Computed values

formula, case, functional, remark, "Rice-Wang ΔW_sep per solute, most favorable free-surface site on either side of the fracture (< 0 embrittling) [eV]"
Si-site W at the (101) twin boundary in NiSi (MnP structure type), solute coverage of one atom per 1.01 nm², PBEsol, not checked against measurements; the fracture surfaces are metastable; may depend strongly on the coverage, 0.09